## ClEuO3Se (Pnma, orthorhombic), neutral Se-on-Cl antisite defect, 24-site supercell
HSE06 results
DOS within ~0.4 eV of EF: 0.008 states/eV per atom
cell spin magnetic moment: 23 μ_B
largest atomic spin magnetic moment: 5.965 μ_B

## TiRu6Si5 (Cmmm), (010) surface, 12.4 Å film
r2SCAN results
mean distance to the closest neighbouring atom: 2.482 Å
film thickness (nucleus to nucleus): 10.54 Å
shortest interatomic distance: 2.442 Å

## Au3Te6Br2Cl (P1)
rVV10 results
E_form: -0.3 eV per atom

## Co2YZr (P4/mmm, tetragonal), (110) slab, thickness t = 9.0 Å
r²SCAN-L results
remark: doubtful: it includes the strain energy of another functional's geometry
surface formation energy: 1.8 J/m2

## Sr4RhAg2, (110) film, about 13 Å thick (on the ordered crystal's own axes), with Na for the outermost Sr
HSE06 results
calculated band gap: 0.0 eV

## Cu5Pt7 (C2/m, monoclinic), (010) slab, thickness t = 8.1 Å
HSE06 results
DOS within ~0.2 eV of EF: 0.752 states/eV per atom

## Pt3Te8Ti (P-3m1, trigonal), Sb-on-Pt substitution (site 1 of 2), 1/12 substitution
optB88-vdW results
DOS within ~0.4 eV of EF: 0.472 states/eV per atom

## Cd2MgS7Zn4 (Cm, monoclinic), neutral S-site vacancy (site 6 of 7), 28-atom host supercell, chemical potentials taken from the elemental phases
r2SCAN results
formation energy E_f: 3.2 eV

## Ni2SiO4 (nickel(II) orthosilicate) (Fd-3m, cubic), S-on-O substitution, 1/16 substitution
PBEsol results
calculated HOMO-LUMO gap: 0.000 eV

## Ni5Ti (Cmmm, orthorhombic)
MS-PBEl results
remark: doubtful: it includes the strain energy of another functional's geometry
E_form: -0.3 eV per atom

## HgLaPdRh3 (R3m, rhombohedral)
MACE-MPA-0 (machine-learned potential) results
bulk modulus: 119 GPa

## C3N3Si2Ti8 (P-3m1, trigonal), Zr-on-Ti substitution (next to 6 N), 4.17% Zr doping
LDA results
DOS within ~0.4 eV of EF: 0.329 states/eV per atom